Calculated properties

Formula & Symmetry & Theory & Remark & Enthalpy of mixing ΔH$_{mix}$ from the I4mm end members MgSn$_{3}$O$_{4}$ and MgGe$_{3}$O$_{4}$ [meV atom⁻¹] \\
\hline
MgSnGe2O4 & I4mm & LDA & doubtful: it includes the strain energy of another functional's geometry & 10.53 \\